DFT results

Crystal  System  Method  me* [m_e]
InGe2SbS5  atomically thin sheet, in-plane strain: +3.6%, biaxial  GLLB-SC  0.27